Calculated properties

Within DFT-PBEsol, MoPt [Pmma] ((010) biaxial strain, ε = +2.25%) is found to have a longest center-to-vertex distance in the Pt coordination polyhedron of 2.850 Å and an ε⊥ (normal to the (010) plane) of -1.132 %.